{"formula": "acid-assisted Si–F hydrolysis of Si(OH)2F-F in water (acid: H3O⁺)", "case": "associative pathway, 3 additional explicit waters, etchant concentration 1 mol/L", "xc": "ωB97M-V/SMD//B3LYP-D4", "remark": "this method missed its lab check; probably too high, as the hydronium must stay beside the bond", "reactant complex (RC) electronic energy relative to infinitely separated reactants [kJ/mol]": -38.9, "ΔE_elec of TS1 (Si-O formation) vs. separated reactants [kJ/mol]": -13.2, "electronic energy of the first intermediate (adduct) relative to the separated reactants [kJ/mol]": -23.0, "E_el(TS2, 2 H transfers) − E_el(separated reactants) [kJ/mol]": 15.0, "E_elec rel. to isolated reactants (2nd intermediate, adduct) [kJ/mol]": -16.6, "third-transition-state electronic energy ΔE measured from the isolated reactants (Si–F bond scission accompanied by H transfer) [kJ/mol]": 19.5}
{"formula": "the aqueous cleavage of the Si-O bond of Si(OSiH3)2(CH3)-OSiH3 (a cluster model of a low-k organosilicate) by water (helped by ethylenediamine)", "case": "3 further explicit waters, etchant at 1 mol/L, associative path", "xc": "ωB97M-V/SMD//B3LYP-D4", "remark": "this method missed its lab check", "reactant complex (RC) electronic energy relative to infinitely separated reactants [kJ/mol]": -32.9, "electronic energy of TS1 (Si–O bond formation and H transfer) relative to the separated reactants [kJ/mol]": -7.2, "ΔE_el(separated reactants → intermediate adduct) [kJ/mol]": -37.8, "electronic energy of TS2 (Si-O bond cleavage) relative to the separated reactants [kJ/mol]": -25.8, "electronic energy of the post-reaction complex with respect to the separated reactants [kJ/mol]": -53.7}
{"formula": "the aqueous cleavage of the B-O bond of B(OH)F-OSi(OH)3 (a cluster model of borosilicate glass) by acid hydrolysis with H3O⁺", "case": "3 further explicit waters, etchant at 1 mol/L, associative path", "xc": "ωB97M-V/SMD//B3LYP-D4", "remark": "this method missed its lab check; probably too high, as the hydronium must stay beside the bond", "reactant complex (RC) electronic energy relative to infinitely separated reactants [kJ/mol]": -45.1, "ΔE_elec of TS1 (B-O formation) vs. separated reactants [kJ/mol]": -32.3, "electronic energy of the first intermediate (adduct) relative to the separated reactants [kJ/mol]": -52.0, "E_el(TS2, 2 H transfers) − E_el(separated reactants) [kJ/mol]": -17.0, "E_elec rel. to isolated reactants (2nd intermediate, adduct) [kJ/mol]": -21.9, "electronic energy of the third saddle point (B-O breaking) relative to the separated-reactant limit [kJ/mol]": -18.4}
{"formula": "aqueous cleavage of the Si-O bond of Si(OH)2-O in the ring Si(OH)2O(Si(OH)2O) (a cluster model of strained SiO2) by OH⁻", "case": "associative pathway, 3 additional explicit waters, etchant concentration 1 mol/L", "xc": "ωB97M-V/SMD//B3LYP-D4", "remark": "this method missed its lab check", "reactant complex (RC) electronic energy relative to infinitely separated reactants [kJ/mol]": -124.2, "electronic energy of the first saddle point (Si–O bond making with 2 H transfers) relative to the separated-reactant asymptote [kJ/mol]": -69.3, "ΔE_el(separated reactants → intermediate adduct) [kJ/mol]": -149.2, "electronic energy of TS2 (Si-O bond cleavage) relative to the separated reactants [kJ/mol]": -145.7, "electronic energy of the post-reaction complex with respect to the separated reactants [kJ/mol]": -194.4}
{"formula": "the aqueous cleavage of the Si-N bond of Si(NH2)3-N(CH3)2 (a cluster model of SiCN) by HF", "case": "3 further explicit waters, etchant at 1 mol/L, associative path", "xc": "ωB97M-V/SMD//B3LYP-D4", "remark": "this method missed its lab check", "reactant complex (RC) electronic energy relative to infinitely separated reactants [kJ/mol]": -88.8, "ΔE_elec of TS1 (Si-F formation) vs. separated reactants [kJ/mol]": -73.7, "ΔE_el(separated reactants → intermediate adduct) [kJ/mol]": -129.9, "electronic energy of TS2 (Si-N bond cleavage) relative to the separated reactants [kJ/mol]": -103.3, "electronic energy of the post-reaction complex with respect to the separated reactants [kJ/mol]": -174.2}
{"formula": "the aqueous oxidation of the Ga-As bond of Ga(OH)2(H2O)-AsH2 (a cluster model of GaAs) by H2O2", "case": "4 further explicit waters, etchant at 1 mol/L, multistep oxidation", "xc": "ωB97M-V/SMD//B3LYP-D4", "remark": "this method missed its lab check; includes the metal's uptake of water; the metal may hold too few waters", "reactant complex (RC) electronic energy relative to infinitely separated reactants [kJ/mol]": -72.4, "electronic energy of the first intermediate relative to the separated reactants (with the bond whole and no new group other than water on the metal after the oxidant has split) [kJ/mol]": -318.2, "E_el(TS2, 2 H transfers) − E_el(separated reactants) [kJ/mol]": -302.6, "electronic energy of the second intermediate relative to the separated reactants (with the bond whole and no new group other than water on the metal after the oxidant has split) [kJ/mol]": -341.5, "electronic energy of the third transition state relative to the separated reactants (Ga-O forms and Ga-As breaks) [kJ/mol]": -323.0, "electronic energy of the post-reaction complex with respect to the separated reactants [kJ/mol]": -381.2}
{"formula": "aqueous cleavage of the Si-O bond of SiF2-O in the ring SiF2O(SiH2O)4 (a cluster model of SiO2) by HF2⁻", "case": "associative pathway, 3 additional explicit waters, etchant concentration 1 mol/L", "xc": "ωB97M-V/SMD//B3LYP-D4", "remark": "this method missed its lab check", "reactant complex (RC) electronic energy relative to infinitely separated reactants [kJ/mol]": -41.5, "ΔE_elec of TS1 (Si-F formation) vs. separated reactants [kJ/mol]": -41.4, "electronic energy of the first intermediate (adduct) relative to the separated reactants [kJ/mol]": -79.7, "electronic energy of the second transition state relative to the separated reactants (Si-F forms and H transfer) [kJ/mol]": -60.3, "E_elec rel. to isolated reactants (2nd intermediate, adduct) [kJ/mol]": -97.1, "ΔE(TS3, H transfer) relative to isolated reactants [kJ/mol]": -97.3}
{"formula": "the aqueous oxidation of the Si-C bond of Si(OH)3-CH3 (a cluster model of a low-k organosilicate) by H2SO5", "case": "3 further explicit waters, etchant at 1 mol/L, its parts already together, multistep oxidation", "xc": "ωB97M-V/SMD//B3LYP-D4", "remark": "this method missed its lab check", "reactant complex (RC) electronic energy relative to infinitely separated reactants [kJ/mol]": -44.9, "electronic energy of the first saddle point (Si–O bond making with 2 H transfers) relative to the separated-reactant asymptote [kJ/mol]": 28.8, "ΔE_el(separated reactants → intermediate adduct) [kJ/mol]": 4.4, "electronic energy of the post-reaction complex with respect to the separated reactants [kJ/mol]": -394.3}
{"formula": "aqueous Ga-N scission with H2SO4 as the etching species (Ga(OH)2(H2O)-NHGa(OH)2(H2O) cluster for GaN)", "case": "pathway with the new ligand coordinating to the metal first, 3 additional explicit waters, preformed etchant complex at 1 mol/L", "xc": "ωB97M-V/SMD//B3LYP-D4", "remark": "this method missed its lab check; includes the metal's uptake of water; the metal may hold too few waters; forms with a further bridge, which can be much lower, were left out", "reactant complex (RC) electronic energy relative to infinitely separated reactants [kJ/mol]": -111.9, "electronic energy of the pre-cleavage intermediate bearing a new non-water ligand on the metal, referenced to the free reactants [kJ/mol]": -149.1, "electronic energy of TS2 (Ga-N bond cleavage) relative to the separated reactants [kJ/mol]": -73.0, "electronic energy of the post-reaction complex with respect to the separated reactants [kJ/mol]": -151.9}
{"formula": "oxidation by aqueous Cl2 of the Si–Si bond in silicon modeled as a SiH2(SiH3)–SiH3 cluster", "case": "3 additional explicit water molecules, 1 M etchant, single-step oxidation", "xc": "ωB97M-V/SMD//B3LYP-D4", "remark": "this method missed its lab check", "reactant complex (RC) electronic energy relative to infinitely separated reactants [kJ/mol]": -24.1, "electronic energy of the transition state relative to the separated reactants (Si-O forms, Si-Cl forms, Si-Si breaks, Cl-Cl breaks and 2 H transfers) [kJ/mol]": 46.5, "electronic energy of the post-reaction complex with respect to the separated reactants [kJ/mol]": -424.7}
{"formula": "aqueous cleavage of the Si-Si bond of Si(OSiH3)2(SiH3)-SiH3 (a cluster model of silicon under its native oxide) by F⁻", "case": "associative pathway, 3 additional explicit waters, etchant concentration 1 mol/L", "xc": "ωB97M-V/SMD//B3LYP-D4", "remark": "this method missed its lab check", "reactant complex (RC) electronic energy relative to infinitely separated reactants [kJ/mol]": -51.1, "electronic energy of the first intermediate (adduct) relative to the separated reactants [kJ/mol]": -56.4, "second-transition-state electronic energy ΔE measured from the isolated reactants (Si–Si bond scission) [kJ/mol]": -26.7, "electronic energy of IM2 (bond cleaved, new group attached to the centre) with respect to the isolated reactants [kJ/mol]": -33.6, "ΔE(TS3, H transfer) relative to isolated reactants [kJ/mol]": 6.3, "electronic energy of the post-reaction complex with respect to the separated reactants [kJ/mol]": -168.7}
{"formula": "the aqueous cleavage of the Ge-S bond of Ge(OH)3-SGeH3 (a cluster model of sulfur-passivated germanium) by HF", "case": "3 further explicit waters, etchant at 1 mol/L, associative path", "xc": "ωB97M-V/SMD//B3LYP-D4", "remark": "this method missed its lab check", "reactant complex (RC) electronic energy relative to infinitely separated reactants [kJ/mol]": -35.2, "ΔE_elec of TS1 (Ge-F formation) vs. separated reactants [kJ/mol]": 3.7, "ΔE_el(separated reactants → intermediate adduct) [kJ/mol]": -50.1, "electronic energy of the second transition state (Ge–S bond breaking with 2 hydrogen transfers) with respect to the isolated reactants [kJ/mol]": 39.9, "electronic energy of the post-reaction complex with respect to the separated reactants [kJ/mol]": -22.9}
{"formula": "the aqueous cleavage of the Ge-Si bond of Ge(SiH3)(OH)2-SiH3 (a cluster model of SiGe) by HO2⁻ (keeping its O-O bond)", "case": "3 further explicit waters, etchant at 1 mol/L, associative path", "xc": "ωB97M-V/SMD//B3LYP-D4", "remark": "this method missed its lab check", "reactant complex (RC) electronic energy relative to infinitely separated reactants [kJ/mol]": -53.9, "ΔE_el(separated reactants → intermediate adduct) [kJ/mol]": -57.9, "E_elec(TS2, Ge–Si breaking and H transfer) − E_elec(separated reactants) [kJ/mol]": 46.4, "electronic energy of the post-reaction complex with respect to the separated reactants [kJ/mol]": -62.8}
{"formula": "aqueous-phase scission of the silicon–oxygen bond in SiF3-OSi(OH)F2 (a molecular model for SiO2) by the F⁻ ion", "case": "associative pathway, 3 additional explicit waters, etchant concentration 1 mol/L", "xc": "ωB97M-V/SMD//B3LYP-D4", "remark": "this method missed its lab check", "reactant complex (RC) electronic energy relative to infinitely separated reactants [kJ/mol]": -64.9, "electronic energy of the first intermediate (adduct) relative to the separated reactants [kJ/mol]": -114.0, "electronic energy of the second transition state relative to the separated reactants (Si-F forms and H transfer) [kJ/mol]": -83.1, "E_elec rel. to isolated reactants (2nd intermediate, adduct) [kJ/mol]": -92.6, "ΔE(TS3, H transfer) relative to isolated reactants [kJ/mol]": -100.7, "electronic energy of the adduct (third intermediate) referenced to the infinitely separated reactants [kJ/mol]": -106.7}
{"formula": "Ti-O bond breaking by OH⁻(aq) in TiO2 modeled as a TiF3-OTi(OH)3 cluster", "case": "microsolvated by 3 additional H2O, c(etchant) = 1 mol/L, bond hydrolysis", "xc": "ωB97M-V/SMD//B3LYP-D4", "remark": "this method missed its lab check; includes the metal's uptake of water; the metal may hold too few waters; forms with a further bridge, which can be much lower, were left out", "reactant complex (RC) electronic energy relative to infinitely separated reactants [kJ/mol]": -179.0, "ΔE_elec(TS, Ti–O cleavage) vs. separated reactants [kJ/mol]": -122.9, "electronic energy of the post-reaction complex with respect to the separated reactants [kJ/mol]": -158.1}
{"formula": "the aqueous cleavage of the Ge-Te bond of GeH2(OH)-TeGeH3 (a cluster model of GeTe) by HF", "case": "3 further explicit waters, etchant at 1 mol/L, associative path", "xc": "ωB97M-V/SMD//B3LYP-D4", "remark": "this method missed its lab check", "reactant complex (RC) electronic energy relative to infinitely separated reactants [kJ/mol]": -35.5, "electronic energy of the first saddle point (Ge–F bond making with 2 H transfers) relative to the separated-reactant asymptote [kJ/mol]": 6.6, "ΔE_el(separated reactants → intermediate adduct) [kJ/mol]": -4.2, "electronic energy of TS2 (Ge-Te bond cleavage) relative to the separated reactants [kJ/mol]": 0.5, "electronic energy of the post-reaction complex with respect to the separated reactants [kJ/mol]": -10.1}
{"formula": "NH2OH-induced Si-O bond rupture in the Si(OSiH3)2(OH)-OSiH3 cluster model of SiO2 in aqueous media with the reagent's O as the donor atom", "case": "associative pathway, 3 additional explicit waters, etchant concentration 1 mol/L", "xc": "ωB97M-V/SMD//B3LYP-D4", "remark": "this method missed its lab check", "reactant complex (RC) electronic energy relative to infinitely separated reactants [kJ/mol]": -36.3, "ΔE_elec of TS1 (Si-O formation) vs. separated reactants [kJ/mol]": -31.2, "electronic energy of the first intermediate (adduct) relative to the separated reactants [kJ/mol]": -43.2, "ΔE_elec of the H-transfer transition state TS2 vs. separated reactants [kJ/mol]": 14.1, "E_elec rel. to isolated reactants (2nd intermediate, adduct) [kJ/mol]": 11.5, "electronic energy of the third saddle point (Si-O breaking) relative to the separated-reactant limit [kJ/mol]": 19.5}
{"formula": "reaction of water with GeF3-OSiH3 (SiGe oxide cluster model) that breaks the Ge–O bond in aqueous solution", "case": "3 additional explicit water molecules, pure water, associative mechanism", "xc": "ωB97M-V/SMD//B3LYP-D4", "remark": "this method missed its lab check", "reactant complex (RC) electronic energy relative to infinitely separated reactants [kJ/mol]": -20.5, "electronic energy of the first intermediate (adduct) relative to the separated reactants [kJ/mol]": -81.8, "electronic energy of transition state 2, where the germanium–oxygen bond forms, relative to infinitely separated reactants [kJ/mol]": -72.4, "E_elec rel. to isolated reactants (2nd intermediate, adduct) [kJ/mol]": -114.2, "third transition-state electronic energy for 2 hydrogen transfers, referenced to infinitely separated reactants [kJ/mol]": -77.2, "electronic energy of the adduct (third intermediate) referenced to the infinitely separated reactants [kJ/mol]": -94.8}
{"formula": "aqueous cleavage of the Si-O bond of Si(CH2NH2)(OH)2-OSiH3 (a cluster model of a low-k film or a silane's monolayer) by HF", "case": "associative pathway, 3 additional explicit waters, etchant concentration 1 mol/L", "xc": "ωB97M-V/SMD//B3LYP-D4", "remark": "this method missed its lab check", "reactant complex (RC) electronic energy relative to infinitely separated reactants [kJ/mol]": -107.9, "ΔE_elec of TS1 (Si-F formation) vs. separated reactants [kJ/mol]": -88.4, "ΔE_el(separated reactants → intermediate adduct) [kJ/mol]": -114.3, "electronic energy of TS2 (Si-O bond cleavage) relative to the separated reactants [kJ/mol]": -69.2, "electronic energy of the post-reaction complex with respect to the separated reactants [kJ/mol]": -81.9}
{"formula": "cleavage of the Si–N bond of the silicon nitride cluster model Si(NH2)(OH)2-N(SiH3)2 by HF in aqueous solution", "case": "associative pathway, 3 additional explicit waters, etchant concentration 1 mol/L", "xc": "ωB97M-V/SMD//B3LYP-D4", "remark": "this method missed its lab check", "reactant complex (RC) electronic energy relative to infinitely separated reactants [kJ/mol]": -63.2, "ΔE_elec of TS1 (Si-F formation) vs. separated reactants [kJ/mol]": -49.2, "electronic energy of the first intermediate (adduct) relative to the separated reactants [kJ/mol]": -102.0, "ΔE_elec of the H-transfer transition state TS2 vs. separated reactants [kJ/mol]": -32.2, "E_elec rel. to isolated reactants (2nd intermediate, adduct) [kJ/mol]": -32.3, "third transition-state electronic energy for 2 hydrogen transfers, referenced to infinitely separated reactants [kJ/mol]": -22.7}
{"formula": "aqueous Si-Ge oxidation by CH3CO3H (SiGe cluster model: SiH(GeH3)2-GeH3)", "case": "reactants plus 3 explicit H2O, etchant conc. 1 M, multistep oxidative route", "xc": "ωB97M-V/SMD//B3LYP-D4", "remark": "this method missed its lab check", "reactant complex (RC) electronic energy relative to infinitely separated reactants [kJ/mol]": -33.3, "electronic energy of the first saddle point (Si–O bond making with 2 H transfers) relative to the separated-reactant asymptote [kJ/mol]": 44.7, "ΔE_el(separated reactants → intermediate adduct) [kJ/mol]": 42.9, "electronic energy of the second transition state relative to the separated reactants (Ge-O forms, Si-Ge breaks, O-O breaks and 2 H transfers) [kJ/mol]": 69.9, "electronic energy of the post-reaction complex with respect to the separated reactants [kJ/mol]": -455.3}
{"formula": "aqueous Si-O scission with HF as the etching species (Si(OH)2F-OSiH3 cluster for SiO2)", "case": "associative pathway, 3 additional explicit waters, etchant concentration 1 mol/L", "xc": "ωB97M-V/SMD//B3LYP-D4", "remark": "this method missed its lab check", "reactant complex (RC) electronic energy relative to infinitely separated reactants [kJ/mol]": -39.3, "electronic energy of the first saddle point (Si–F bond making with 2 H transfers) relative to the separated-reactant asymptote [kJ/mol]": -21.5, "electronic energy of the first intermediate (adduct) relative to the separated reactants [kJ/mol]": -48.5, "ΔE_elec of the H-transfer transition state TS2 vs. separated reactants [kJ/mol]": -28.9, "E_elec rel. to isolated reactants (2nd intermediate, adduct) [kJ/mol]": -32.8, "electronic energy of the third saddle point (Si-O breaking) relative to the separated-reactant limit [kJ/mol]": -28.5}
{"formula": "cleavage of the Si–N bond of the silicon nitride cluster model Si(NH2)2F-NHSiH3 by H2SO4 in aqueous solution", "case": "1 M pre-complexed etchant, +3 explicit H2O, associative route", "xc": "ωB97M-V/SMD//B3LYP-D4", "remark": "this method missed its lab check", "reactant complex (RC) electronic energy relative to infinitely separated reactants [kJ/mol]": -79.6, "ΔE_elec of TS1 (Si-O formation) vs. separated reactants [kJ/mol]": -72.4, "electronic energy of the first intermediate (adduct) relative to the separated reactants [kJ/mol]": -108.3, "ΔE_elec of the H-transfer transition state TS2 vs. separated reactants [kJ/mol]": -102.4, "E_elec rel. to isolated reactants (2nd intermediate, adduct) [kJ/mol]": -121.2, "ΔE(TS3, H transfer) relative to isolated reactants [kJ/mol]": -119.8}
{"formula": "the aqueous cleavage of the B-O bond of [B(OH)F2-OSiH3]⁻ (a cluster model of borosilicate glass) by H3PO4", "case": "3 further explicit waters, etchant at 1 mol/L, dissociative path", "xc": "ωB97M-V/SMD//B3LYP-D4", "remark": "this method missed its lab check", "reactant complex (RC) electronic energy relative to infinitely separated reactants [kJ/mol]": -58.0, "electronic energy of the first transition state relative to the separated reactants (B-O breaks and H transfer) [kJ/mol]": -2.1, "electronic energy of the intermediate relative to the separated reactants (with the bond broken and nothing in its place) [kJ/mol]": -2.3, "electronic energy of the post-reaction complex with respect to the separated reactants [kJ/mol]": -60.8}
{"formula": "the aqueous cleavage of the Si-O bond of Si-OH at a corner of the cage Si4O6, whose other corners bear H (a cluster model of SiO2) by HF", "case": "3 further explicit waters, etchant at 1 mol/L, associative path", "xc": "ωB97M-V/SMD//B3LYP-D4", "remark": "this method missed its lab check", "reactant complex (RC) electronic energy relative to infinitely separated reactants [kJ/mol]": -27.3, "ΔE_elec of TS1 (Si-F formation) vs. separated reactants [kJ/mol]": -12.9, "electronic energy of the first intermediate (adduct) relative to the separated reactants [kJ/mol]": -43.1, "ΔE_elec of the H-transfer transition state TS2 vs. separated reactants [kJ/mol]": -27.2, "E_elec rel. to isolated reactants (2nd intermediate, adduct) [kJ/mol]": -41.7, "electronic energy of TS3 (Si–O bond formation) relative to separated reactants [kJ/mol]": -23.4}
{"formula": "aqueous Si-N acid hydrolysis of Si(NH2)3-N(SiH3)2 (SiN cluster model) with H3O⁺", "case": "associative pathway, 3 additional explicit waters, etchant concentration 1 mol/L", "xc": "ωB97M-V/SMD//B3LYP-D4", "remark": "this method missed its lab check", "reactant complex (RC) electronic energy relative to infinitely separated reactants [kJ/mol]": -81.1, "ΔE_elec of TS1 (Si-O formation) vs. separated reactants [kJ/mol]": -77.8, "electronic energy of the first intermediate (adduct) relative to the separated reactants [kJ/mol]": -95.5, "E_el(TS2, 3 H transfers) − E_el(separated reactants) [kJ/mol]": -72.9, "E_elec rel. to isolated reactants (2nd intermediate, adduct) [kJ/mol]": -161.3, "electronic energy of the third transition state relative to the separated reactants (Si-O forms and 2 H transfers) [kJ/mol]": -90.9}
{"formula": "HF-induced Si–C bond scission in Si(OSiH3)3–CH3 (low-k OSG cluster model) in water", "case": "with 3 extra water molecules treated explicitly, 1 mol L⁻¹ etchant, direct pathway involving no adduct", "xc": "ωB97M-V/SMD//B3LYP-D4", "remark": "this method missed its lab check", "reactant complex (RC) electronic energy relative to infinitely separated reactants [kJ/mol]": -21.8, "electronic energy of the transition state relative to the separated reactants (Si-F forms, Si-C breaks and 4 H transfers) [kJ/mol]": 114.0, "electronic energy of the post-reaction complex with respect to the separated reactants [kJ/mol]": -122.6}
{"formula": "aqueous cleavage of the Si-O bond of Si(CH(CH3)2)(OH)2-OSiH3 (a cluster model of a low-k film or a silane's monolayer) by water", "case": "3 additional explicit water molecules, pure water, associative mechanism", "xc": "ωB97M-V/SMD//B3LYP-D4", "remark": "this method missed its lab check", "reactant complex (RC) electronic energy relative to infinitely separated reactants [kJ/mol]": -40.6, "electronic energy of the first saddle point (Si–O bond making with 2 H transfers) relative to the separated-reactant asymptote [kJ/mol]": 46.4, "ΔE_el(separated reactants → intermediate adduct) [kJ/mol]": 42.4, "E_elec(TS2, Si–O breaking and H transfer) − E_elec(separated reactants) [kJ/mol]": 45.6, "electronic energy of the post-reaction complex with respect to the separated reactants [kJ/mol]": -24.4}
{"formula": "aqueous cleavage of the Si-H bond of SiH(SiH3)2-H (a cluster model of silicon) by HF2⁻ with NH4⁺", "case": "1 M pre-complexed etchant, +3 explicit H2O, associative route", "xc": "ωB97M-V/SMD//B3LYP-D4", "remark": "this method missed its lab check", "reactant complex (RC) electronic energy relative to infinitely separated reactants [kJ/mol]": -20.9, "electronic energy of the first saddle point (Si–F bond making with 2 H transfers) relative to the separated-reactant asymptote [kJ/mol]": 24.8, "ΔE_el(separated reactants → intermediate adduct) [kJ/mol]": 17.0, "electronic energy of TS2 (Si–H bond cleavage and H transfer) relative to separated reactants [kJ/mol]": 31.4, "electronic energy of the post-reaction complex with respect to the separated reactants [kJ/mol]": -74.0}
{"formula": "the aqueous oxidation of the Si-Ge bond of Si(GeH3)(OH)2-GeH3 (a cluster model of SiGe) by H2SO5", "case": "3 further explicit waters, etchant at 1 mol/L, its parts already together, one-step oxidation", "xc": "ωB97M-V/SMD//B3LYP-D4", "remark": "this method missed its lab check", "reactant complex (RC) electronic energy relative to infinitely separated reactants [kJ/mol]": -49.2, "electronic energy of the post-reaction complex with respect to the separated reactants [kJ/mol]": -537.3}
{"formula": "aqueous oxidation of the Si-Si bond of SiH(OSiH3)2-SiH3 (a cluster model of silicon's native oxide) by peracetic acid", "case": "reactants plus 3 explicit H2O, etchant conc. 1 M, multistep oxidative route", "xc": "ωB97M-V/SMD//B3LYP-D4", "remark": "this method missed its lab check", "reactant complex (RC) electronic energy relative to infinitely separated reactants [kJ/mol]": -36.5, "electronic energy of the first saddle point (Si–O bond making with 2 H transfers) relative to the separated-reactant asymptote [kJ/mol]": 5.5, "ΔE_el(separated reactants → intermediate adduct) [kJ/mol]": -1.0, "electronic energy of the second transition state relative to the separated reactants (Si-O forms, Si-Si breaks, O-O breaks and 2 H transfers) [kJ/mol]": 19.4, "electronic energy of the post-reaction complex with respect to the separated reactants [kJ/mol]": -602.3}
{"formula": "rupture of the silicon–silicon bond in a Si(OH)3-SiH3 cluster representing silicon by HF together with H3O⁺ in aqueous medium", "case": "1 M pre-complexed etchant, +3 explicit H2O, associative route", "xc": "ωB97M-V/SMD//B3LYP-D4", "remark": "this method missed its lab check", "reactant complex (RC) electronic energy relative to infinitely separated reactants [kJ/mol]": -39.6, "electronic energy of TS1 (Si–F bond formation and H transfer) relative to the separated reactants [kJ/mol]": -14.1, "ΔE_el(separated reactants → intermediate adduct) [kJ/mol]": -24.0, "electronic energy of the second transition state relative to the separated reactants (Si-Si breaks and 2 H transfers) [kJ/mol]": 21.6, "electronic energy of the post-reaction complex with respect to the separated reactants [kJ/mol]": -176.4}